{"formula": "SnCdPb2S4", "sg": "R3m", "case": "lattice fixed to that of Pb2CdSnSe4", "xc": "GGA-PBEsol", "avg. NN distance at the S site (6 neighbors) [Å]": 2.986}
{"formula": "Ba2SrPbS4", "sg": "P2/m", "xc": "r²SCAN", "avg. NN distance at the S site (6 neighbors) [Å]": 3.110}
{"formula": "YNa2SbS4", "sg": "P2/m", "xc": "r²SCAN", "avg. NN distance at the S site (6 neighbors) [Å]": 2.836}
{"formula": "AuInS4", "sg": "C2/m", "xc": "GGA-PBEsol", "avg. NN distance at the S site (6 neighbors) [Å]": 2.820}
{"formula": "CdCa4SrS6", "sg": "C2/m", "xc": "HSE", "avg. NN distance at the S site (6 neighbors) [Å]": 2.861}
{"formula": "CaGeS2", "sg": "Pm", "xc": "GGA-PBEsol", "avg. NN distance at the S site (6 neighbors) [Å]": 2.788}
{"formula": "ordered Ba0.5Sr0.5SnS2", "sg": "P2/m", "xc": "r²SCAN", "avg. NN distance at the S site (6 neighbors) [Å]": 3.030}